First-principles data

SCAN+rVV10 predicts that the (001) surface of Sr4CaO5 in I4/m (10.1 Å film) (remark: doubtful: it includes the strain energy of another functional's geometry) has a surface energy of 0.75 J/m2.
SevenNet-l3i5 (machine-learned potential) gives a (001) slab of trirutile Cr2TeO6 (4.6 Å thick) a surface energy of 1.91 J/m2.
HSE06 hybrid DFT gives the (10-10) surface of RuCoCu in P-3m1 (6.7 Å film) (remark: doubtful: it includes the strain energy of another functional's geometry) a surface energy of 2.20 J/m2.
DFT (PBEsol) predicts that a (110) slab of Mo4W5Nb in P4/mmm (8.9 Å thick) has a surface energy of 3.28 J/m2.
r2SCAN+SOC gives a (110) slab of Ag3Zr2 in I4/mmm (4.7 Å thick) (remark: doubtful: it includes the strain energy of another functional's geometry) a surface energy of 1.44 J/m2.
r2SCAN meta-GGA predicts that a (100) slab of Al2InZn2 in I4/mmm (5.9 Å thick) has a surface energy of 0.89 J/m2.
DFT-LDA predicts that a (11-20) slab of BiInTe2 in R3m (6.6 Å thick) (remark: doubtful: it includes the strain energy of another functional's geometry) has a surface energy of 0.48 J/m2.
r2SCAN meta-GGA gives a (110) slab of Ru3Nb5 in P4/mmm (9.0 Å thick) a surface energy of 2.25 J/m2.
r2SCAN+SOC predicts that a (001) slab of WTa6C7 in C2/m (13.9 Å thick) (remark: doubtful: it includes the strain energy of another functional's geometry) has a surface energy of 2.34 J/m2.
r2SCAN meta-GGA predicts that the (100) surface of Cu2Ge3O8 in C2/m (4.8 Å film) (remark: not the ground state) has a surface energy of 0.66 J/m2.
r2SCAN meta-GGA gives a (11-20) slab of Al3In2P4Sb in R3m (6.1 Å thick) a surface energy of 0.79 J/m2.
r2SCAN+rVV10 gives the (110) surface of FeNiZn2 in P4/mmm (5.5 Å film) a surface energy of 2.08 J/m2.